compound & symmetry & theory & result \\
\hline
K$_2$Ca$_2$AsP & #99 & r2SCAN+rVV10 & hole effective mass in the ab plane 4.4 m0; c-axis hole effective mass 5.6 m0 \\
C$_{22}$H$_{30}$MgN$_4$O$_{12}$ & #2 & r2SCAN+rVV10 & ΔE$_{hull}$ 122 meV atom⁻¹; E$_{coh}$ 4.82 eV per atom; crystallographic density D$_x$ 1.53 g/cm³ \\
Cd$_2$(C$_4$O$_4$)(OH)$_2$ & #61 & r2SCAN+rVV10 & mean Bader atomic volume of cadmium 14.7 Å³; mean Bader atomic volume of hydrogen 2.1 Å³; mean Bader atomic volume of carbon 7.7 Å³; mean Bader atomic volume of oxygen 15.4 Å³ \\
Na3CdIn3Br8 & R-3m & r2SCAN+rVV10 & enthalpy of formation -1.18 eV per atom \\